| Crystal | Space group | Case | Method | Remark | Formation energy [eV per atom] |
|---|---|---|---|---|---|
| tetragonal CdP2 | - | - | PET-OMat-S (machine-learned potential) | - | -0.12 |
| PtPdMn4 | R-3m | - | PBE | not the ground state | 0.31 |
| As2Sb2SeTe5 | - | 2D form | PBE | - | -0.08 |
| Ba2LaTaO6 | R-3 | - | PBE | - | -3.22 |
| Sb2Se2Te | R-3m | - | PBE+D3(BJ) | - | -0.20 |
| InLiO | P4/mmm | - | PW91 | - | -1.23 |
| Ge7C | P-43m | - | SevenNet-l3i5 (machine-learned potential) | - | 0.28 |
| Zr2NbC | P6_3/mmc | - | PBEsol | - | -0.33 |
| PbFeCO2 | P4/mmm | - | PBE | - | 0.01 |
| MgGeSi2As4 | I-4 | - | LDA | - | -0.02 |
| LiCoPO4 | R-3 | - | PBE | doubtful: it includes the strain energy of another functional's geometry | -1.83 |
| AuBiS2 | P-6m2 | - | r²SCAN | - | -0.21 |
| LiInAsCl | P-6m2 | - | PBE | - | -0.40 |
| ordered Ti0.5Zr0.5Se2 | P-3m1 | - | rev-vdW-DF2 | - | -1.24 |
| SiPb | P6_3mc | - | PBE | - | 0.47 |
| TiPbCSn | P3m1 | - | PBEsol | - | 0.74 |
| TiZr2N3 | P-3m1 | - | optB88-vdW | - | -1.94 |
| NaLaHf2O6 | P4/mmm | - | PBEsol | - | -3.25 |
| MnPd2Cu | Fm-3m | - | MACE-MPA-0 (machine-learned potential) | - | -0.23 |
| Lu2PtCoC2 | Pmmm | - | PBE | doubtful: it includes the strain energy of another functional's geometry | -0.43 |
| PtMoSe4 | P2/m | - | rev-vdW-DF2 | - | -0.27 |
| CoAgAl2 | P4/mmm | spins ferromagnetic | PBEsol | - | -0.35 |
| RbLiTa2O6 | R3m | - | LDA | doubtful: it includes the strain energy of another functional's geometry | -2.91 |
| ordered MgCl1.5Br0.5 | P3m1 | - | PBE+D4 | - | -1.97 |